Simulation summary

* homogeneous gas-phase protolytic reaction between Ta(NH2)Cl4 and NH3 producing Ta(NH2)2Cl3 and HCl: transition-state theory with Eckart tunneling on PW6B95-D3(BJ)//ωB97X-D3(BJ) (remark: the same calculation in ωB97M-V missed its lab check on rates) log10 k at 100 °C (high-pressure limit, k in cm³ molecule⁻¹ s⁻¹) -20.8, log10 k at 200 °C (high-pressure limit, k in cm³ molecule⁻¹ s⁻¹) -19.2, log10 k at 300 °C (high-pressure limit, k in cm³ molecule⁻¹ s⁻¹) -18.1, log10 k at 400 °C (high-pressure limit, k in cm³ molecule⁻¹ s⁻¹) -17.3
* pristine rutile GeO2(110), etch step *OH + *OH → *O + H2O(g) (H2O forming from OH and a neighbouring OH; once the site has reacted with 2 HF), 1.07 nm² cell: HSE06-D3(BJ)//r2SCAN+rVV10 (remark: sensitive to the slab's thickness; the initial surface may have a lower form) calculated thin-slab bandgap (before the etch step, surface states included) 3.58 eV, pre-reaction highest occupied energy level of the slab with respect to vacuum -9.07 eV, pre-reaction lowest unoccupied energy level of the slab with respect to vacuum -5.49 eV
* amorphous In-Ga-Zn oxide (In:Ga:Zn = 1:4:1), O atom (bonded to 1 Ga and 2 Zn at 1.81 to 1.94 Å), defect-free, quenched sample 6: r²SCAN (remark: such values missed their lab check; a learned potential made the glass) ¹⁷O C_Q 4.30 MHz, asymmetry ηQ of the quadrupole coupling tensor 0.19
* (Be, Ti)-codoped w-GaN with Be on 16.7% and Ti on 16.7% of cation sites, stress-free, one quasi-random Ga32Be8Ti8N48 cell, lowest unconstrained path found for polarization reversal in 48 formula units: r2SCAN+rVV10 volume per cation site (TS) 22.22 Å³, c/a at the transition state 1.638, calculated energy band gap (at the transition state) 1.8 eV
* 4H-SiC in P63mc, vanadium (V, which isn't a vacancy) on Si's site next to interstitial C, in its lowest form at each charge: DD-r2SCAN (remark: not checked against measurements) lowest principal value of the defect elastic dipole, q = -1, Fermi energy at the valence-band maximum (expansion positive) 11.8 eV, P2 (principal elastic dipole components ordered P1 ≤ P2 ≤ P3, positive = expansive), q = -1, EF = E_VBM 11.8 eV, maximum principal elastic dipole, charge -1, EF − E_VBM = 0 (positive for expansion) 37.4 eV
* non-crystalline In–Ga–Zn oxide with [In]:[Ga]:[Zn] = 3:1:1, O atom (neighbours Zn at 1.94 Å (which has 4 O), Zn at 1.95 Å (5 O), In at 2.08 Å (6 O), In at 2.45 Å (6 O)), defect-free, quenched sample 6, 1 eV broadening, energy scale calibrated to ZnO's measured peak: r2SCAN with half a core hole (remark: not checked against measurements; a learned potential made the glass) O K-edge absorption cross section at the 1st of 4 peaks 0.86 Mb, O K-edge absorption cross section at the 2nd of 4 peaks 0.83 Mb, absolute height of the 3rd of 4 oxygen K-edge absorption peaks 0.84 Mb, O K-edge XAS intensity at the top of peak 4 of 4 (as a cross section) 0.81 Mb
* theta-Al2O3 in C2/m, Va_Al–H_i complex, charge -1, spin 1/2, on the Al site with 4 O at a mean 1.77 Å, about Cs symmetry, nucleus: Al with 4 O at 1.73 to 1.79 Å, 3.19 Å from the atom with the most spin: HSE06 (remark: the sign means little, as η is near 1) aluminum-27 nuclear quadrupole coupling eQV_zz/h -5.13 MHz, asymmetry of the EFG tensor 0.96
* InAl3As4 in P-43m, Fe_In, an ordered alloy: r²SCAN no. of unpaired electrons for defect charge 0 5, no. of unpaired electrons for defect charge -1 4, m_loc(Fe), q = 0, PAW-sphere projection 3.64 Bohr magnetons, m_loc(Fe), q = -1, PAW-sphere projection 3.33 Bohr magnetons
* gas-phase reaction of RhH(CO)3 with GeH4 giving the oxidative-addition product RhH2(GeH3)(CO)3: collision-limit rate theory on PW6B95-D3(BJ)//ωB97X-D3(BJ) (remark: the same calculation in ωB97M-V missed its lab check on rates; no saddle was found, and the real rate may be far lower; may be far slower at low pressure) log10 of the upper-bound bimolecular rate constant in cm³/(molecule·s) at 100 °C (high-pressure limit) -9.5, log10 of the upper-bound bimolecular rate constant in cm³/(molecule·s) at 200 °C (high-pressure limit) -9.6, log10 of the upper-bound bimolecular rate constant in cm³/(molecule·s) at 300 °C (high-pressure limit) -9.8, log10 of the upper-bound bimolecular rate constant in cm³/(molecule·s) at 400 °C (high-pressure limit) -10.2
* Si-O bond breaking by H3PO4 + H3O⁺ (aqueous, SiO_xN_y cluster model Si(NH2)2(OH)-OSiH3), 3 further explicit waters, etchant at 1 mol/L, its parts already together, associative path: ωB97M-V/C-PCM//B3LYP-D4 (remark: this method missed its lab check) Gibbs free energy of association of the separated reactants into the reactant complex at 25 °C -15.5 kJ mol⁻¹, free energy of TS1 (Si–O formation with H transfer) relative to the isolated reactants at 25 °C -6.6 kJ mol⁻¹, G(first intermediate, adduct) − G(separated reactants) at 25 °C -29.6 kJ mol⁻¹, ΔG‡(TS2, H transfer) measured from the separated reactants at 25 °C -13.1 kJ mol⁻¹, relative Gibbs energy of the adduct INT2 (25 °C, separated reactants as zero) -25.8 kJ mol⁻¹, G(TS3, H transfer) − G(isolated reactants) at 25 °C -2.5 kJ mol⁻¹
* Ta-doped MgZnO2 (Pmc2₁), 6.25% Ta_Zn, 1.3×10²¹ cm⁻³, ordered alloy, periodic array of neutral dopants, at the undoped r2SCAN lattice, site symmetry m, no spin-orbit coupling: HSE06 on r2SCAN geometries (remark: not checked against measurements; another form is close in energy, and other methods may prefer it; its carriers are neither clearly free nor bound) band centre of the lowest Ta d band within the conduction band, measured from the valence band maximum 5.56 eV, E_min(Ta d, CB) − E_VBM 5.39 eV, upper band edge of the lowest Ta d-like conduction-band state above the valence band maximum 5.86 eV, filling fraction of the lowest-lying Ta d state in the conduction band 0.0 %, localisation on the Ta atom of the lowest Ta d band in the conduction band 67 %
* amorphous Ga-Zn oxide (Ga:Zn = 2:1), Ga atom (bonded to 4 O; 3.36 Å from the defect) at an O vacancy (charge +2; the missing O was bonded to 3 Ga; nearest metals Ga at 2.7 Å, Ga at 2.7 Å, Ga at 3.3 Å, Zn at 3.3 Å and Ga at 3.3 Å): r²SCAN (remark: not checked against measurements; a learned potential made the glass; without the cell's charged background, about 0.2 eV higher per unit of positive charge; with the core hole its sign may differ) initial-state Ga 1s core-level shift (CLS) from the mean Ga binding energy in the defect-free film 0.03 eV, defect-induced initial-state shift in the Ga 1s binding energy of the same atom -0.08 eV
* bare β-Ga2O3 (010) surface, surface O atom (bonded to 2 Ga, and to Si of the adsorbate; level with the adsorbate-free surface's top heavy atom) beside reacted SiH4 (split into SiH3 (on O) and H (on Ga)), coverage 0.73 per nm²: r2SCAN on r2SCAN+rVV10 geometries (remark: the surface is metastable, as it has a lower form; other products may be lower) initial-state Bader charge of O (no core hole) -1.48 e, Bader charge of O with the core hole (hole charge included) -0.88 e
* isolated slab with 6 metal-atom layers built from bulk antipolar Pbca HfO2 in the (001) orientation, indexed on a 10.0 × 5.2 × 5.0 Å cell, bare, doped with 1 Al for Hf and 1 interstitial H per 52 Å² cell, dopants in the outermost cation layer: one-shot HSE06 on r2SCAN+rVV10 orbitals and geometries (remark: the same calculation in r2SCAN+rVV10 missed its lab check) dopant site energy relative to the mid-film position (negative = more stable) -2.084 eV per Al
* W(110) (clean surface), surface W atom (bonded to 10 W, and to Cl of the adsorbate; level with the adsorbate-free surface's top heavy atom; one of 9 alike) beside reacted WOCl4 (split into ClOW (on W) and 3 × Cl (on W)), coverage 0.88 per nm²: r2SCAN+rVV10 (remark: other products may be lower) shortest W–W bond length 2.65 Å, largest bond length d(W–W) 3.17 Å, bond length between surface W and adsorbate Cl 2.59 Å
* non-crystalline In–Ga–Zn oxide with [In]:[Ga]:[Zn] = 3:1:2, In atom (bonded to 6 O; 3.96 Å from the defect) at interstitial H (charge -1; as a hydroxyl; nearest metals Ga at 2.4 Å, Ga at 2.5 Å, In at 2.6 Å, In at 2.7 Å and Zn at 3.2 Å): HSE06 on r2SCAN geometries (remark: such values missed their lab check, which had only other elements; a learned potential made the glass; it may ionize in a larger cell; metals trap two of the electrons, and in HSE06 such forms are almost never as stable as charge +1; the sign means little, as η is near 1) C_Q(¹¹⁵In) 172 MHz